crystal & case & method & remark & result \\
\hline
Ir(111)-(2×2) with 0.25 ML of O in fcc sites & F atom (bonded to Ir of the surface) of adsorbed atomic F, coverage 0.98 per nm² & r²SCAN ΔSCF on r²SCAN+rVV10 geometries & its lab check passed, but had no case like this & F 1s core-level binding energy (CLBE, Fermi-level reference, aligned to one measured peak) 681.80 eV \\
bare, unpassivated NiSi(010) (space group No. 62, Pnma setting, b shortest) & F atom (in CF; bonded to C) of reacted CF2 (split into CF (on Ni and Si) and F (on Si)), coverage 0.89 per nm² & RPBE ΔSCF on r²SCAN+rVV10 geometries & its lab check passed, but had no case like this; the thin slab distorts; the surface is metastable, as it has a lower form; other products may be lower & F 1s core-level binding energy (CLBE, Fermi-level reference, aligned to one measured peak) 685.12 eV \\
hydroxylated α-Al2O3(0001), with 15.3 bridging OH per nm² & F atom (bonded to Si; accepting 2 H bonds from O; one of 4 alike) of intact adsorbed SiF4, coverage 0.73 per nm² & PBEsol ΔSCF on r²SCAN+rVV10 geometries & its lab check passed, but had no case like this; a bond of the surface opens & F 1s core-electron binding energy (CEBE) from the adsorbate-free substrate's vacuum level on a scale anchored to one measured line 690.21 eV \\
amorphous SiO$_{2}$ surface at a coverage of 4.1 OH per nm² & F atom (bonded to Si of the surface) of reacted BF3 (split into BF2 (on O) and F (on Si)), coverage 0.69 per nm² & PBEsol ΔSCF on r²SCAN+rVV10 geometries & its lab check passed, but had no case like this; one small patch, and a learned potential made the glass; the surface is metastable, as it has a lower form; other products may be lower & F 1s core-electron binding energy (CEBE) from the adsorbate-free substrate's vacuum level on a scale anchored to one measured line 693.17 eV \\
(111) surface of TiN with a full oxygen overlayer where the next nitrogen layer would lie and hydrogen on every third oxygen atom & F atom (in C4HF5, which has no bond to the surface; bonded to C; F-C 1.34 Å) of reacted hexafluorobutadiene (split into C4HF5 (with H from the slab, with no bond to the surface) and HF (with H from the slab, with no bond to the surface)), coverage 1.08 per nm² & PBEsol ΔSCF on r²SCAN+rVV10 geometries & its lab check passed, but had no case like this; an idealized termination; other products may be lower; a charge-transfer final state, so the main line may lie higher & F 1s core-level binding energy (CLBE, Fermi-level reference, aligned to one measured peak) 687.23 eV \\
amorphous HfO$_{2}$ surface at a coverage of 6.7 OH per nm² & F atom (bonded to Hf; accepting an H bond from O) of intact adsorbed HfF4, coverage 0.84 per nm² & HSE06 ΔSCF on r²SCAN+rVV10 geometries & its lab check passed, but had no case like this; one small patch, and a learned potential made the glass & F 1s core-electron binding energy (CEBE) from the adsorbate-free substrate's vacuum level on a scale anchored to one measured line 689.25 eV \\
clean Co(0001) surface & F atom (in F5Mo; bonded to Mo) of the adsorbed product of the step MoF6 → MoF5* + F*, coverage 1.19 per nm² & r²SCAN ΔSCF on r²SCAN+rVV10 geometries & its lab check passed, but had no case like this; the product may have lower forms & F 1s core-level binding energy (CLBE, Fermi-level reference, aligned to one measured peak) 683.12 eV \\
Si(100)-(2×1), with one Cl on each dimer atom & F atom (bonded to Si of the surface; 2.0 Å below the adsorbate-free surface's top heavy atom) of reacted XeF2 (split into Xe (with no bond to the surface) and 2 × F (on Si)), coverage 0.85 per nm² & PBEsol ΔSCF on r²SCAN+rVV10 geometries & its lab check passed, but had no case like this; other products may be lower & F 1s core-electron binding energy (CEBE) from the adsorbate-free substrate's vacuum level on a scale anchored to one measured line 690.98 eV \\
clean Cu(111) surface & F atom (bonded to Ge) of intact adsorbed GeF4, coverage 1.14 per nm² & PBEsol ΔSCF on r²SCAN+rVV10 geometries & its lab check passed, but had no case like this; at best metastable, as a reacted form is lower & F 1s core-level binding energy (CLBE, Fermi-level reference, aligned to one measured peak) 683.97 eV \\
bare RuAl(110) surface & F atom (bonded to Mo, and to Al of the surface; F-Mo 2.26 Å, F-surface Al 1.81 Å; one of 2 alike) of intact adsorbed MoF6, coverage 1.00 per nm² & RPBE ΔSCF on r²SCAN+rVV10 geometries & its lab check passed, but had no case like this; partly dissociated, with a bond stretched by over 18%; at best metastable, as a reacted form is lower & F 1s core-level binding energy (CLBE, Fermi-level reference, aligned to one measured peak) 684.15 eV \\
bare W(110) & F atom (in F5Mo; bonded to Mo, and to W of the surface; one of 4 alike) of the adsorbed product of the step MoF6 → MoF5* + F*, coverage 0.88 per nm² & PBEsol ΔSCF on r²SCAN+rVV10 geometries & its lab check passed, but had no case like this; the product may have lower forms & F 1s core-level binding energy (CLBE, Fermi-level reference, aligned to one measured peak) 684.24 eV \\
NH$_{2}$/NH-terminated β-Si$_{3}$N$_{4}$(0001) with 6.0 NH$_{2}$ nm⁻² and 6.0 NH nm⁻² & F atom (in F2Si; bonded to Si; one of 2 alike) of reacted SiF2 (turned into F2H2NSi (with NH2 from the slab, on Si)), coverage 0.67 per nm² & PBEsol ΔSCF on r²SCAN+rVV10 geometries & its lab check passed, but had no case like this; other products may be lower & F 1s core-electron binding energy (CEBE) from the adsorbate-free substrate's vacuum level on a scale anchored to one measured line 690.14 eV \\
Si$_{0.5}$Ge$_{0.5}$(100)-(2×1) with the dangling bond of every dimer atom saturated by one H & F atom (in C4F6; bonded to C; F-C 1.34 Å; one of 3 alike) of reacted hexafluorobutadiene (inserted into a surface Ge-Si bond), coverage 0.82 per nm² & PBEsol ΔSCF on r²SCAN+rVV10 geometries & its lab check passed, but had no case like this; one random arrangement of the alloy; other products may be lower & F 1s core-electron binding energy (CEBE) from the adsorbate-free substrate's vacuum level on a scale anchored to one measured line 692.00 eV \\
clean Rh(111) surface & F atom (bonded to Ta; one of 3 alike) of intact adsorbed TaF5, coverage 1.01 per nm² & r²SCAN ΔSCF on r²SCAN+rVV10 geometries & its lab check passed, but had no case like this & F 1s core-level binding energy (CLBE, Fermi-level reference, aligned to one measured peak) 684.38 eV \\
bare AlN(10$\bar{1}$0) surface & F atom (bonded to W; F-W 1.82 Å; one of 2 alike) of intact adsorbed WF6, coverage 1.08 per nm² & r²SCAN ΔSCF on r²SCAN+rVV10 geometries & its lab check passed, but had no case like this; partly dissociated, with a bond stretched by over 18%; at best metastable, as a reacted form is lower; less sure, as electrons probably drifted into a level that the hole pulls down & F 1s core-electron binding energy (CEBE) from the adsorbate-free substrate's vacuum level on a scale anchored to one measured line 691.03 eV \\
clean ($\bar{1}$11)-oriented monoclinic ZrO$_{2}$ surface & F atom (in F3Si; bonded to Si, and to Zr of the surface) of reacted SiF4 (split into F3Si (on O and Zr) and F (on Zr)), coverage 0.75 per nm² & HSE06 ΔSCF on r²SCAN+rVV10 geometries & its lab check passed, but had no case like this; other products may be lower & F 1s core-electron binding energy (CEBE) from the adsorbate-free substrate's vacuum level on a scale anchored to one measured line 692.85 eV \\